First-principles data

| Compound | Space group | System | Method | Remark | Result |
|---|---|---|---|---|---|
| tetragonal spinel copper(II) chromite | - | Ni_Cu, site fraction 1/4 | optPBE-vdW | doubtful | net spin moment of the cell 19 μB; largest spin moment on one atom 2.636 μB |
| hafnium germanate | I4_1/amd | Ga_Ge, site fraction 1/8 | WC | - | net spin moment of the cell 0.973 μB; largest spin moment on one atom 0.121 μB |
| F2 La2 O1 Se1 | R-3m | As_Se, site fraction 1/6 | r²SCAN | - | net spin moment of the cell 1 μB; largest spin moment on one atom 0.617 μB |
| chalcopyrite CdSiAs2 | I-42d | Rh substituting for Si, 1 in 8 | r²SCAN | doubtful | net spin moment of the cell 0.999 μB; largest spin moment on one atom 0.383 μB |
| CaSn2O3 | Pnma | N substituting for O (site 2 of 2), 8.33% N | rSCAN | - | net spin moment of the cell 1 μB; largest spin moment on one atom 0.365 μB |
| cubic BZO | - | H_O, site fraction 1/24 | GGA-PBEsol | doubtful | net spin moment of the cell 0.225 μB; largest spin moment on one atom 0.022 μB |
| 2H-tungsten telluride | P6_3/mmc | Au_W, site fraction 1/8 | r2SCAN+rVV10 | doubtful: the moment doesn't fit the electron count, so bands are partly filled on this k-mesh | net spin moment of the cell 0.778 μB; largest spin moment on one atom 0.588 μB |
| Fe4 Hf1 Pt1 | F-43m | neutral V_Pt, periodic cell with 24 atoms | MS-B86bl | doubtful | net spin moment of the cell 37.18 μB |